Calculated properties

CCCHCHCCO adsorbed on the Mo(111) surface / RPBE//rev-vdW-DF2 (remark: the same calculation in rev-vdW-DF2 missed its lab check) / energy of formation from CH4(g), H2O(g) and H2(g): 6.85 eV
CNH adsorbed on Ru(10-11) / rev-vdW-DF2 (remark: this method missed its lab check) / energy of formation from CH4(g), NH3(g) and H2(g): 0.71 eV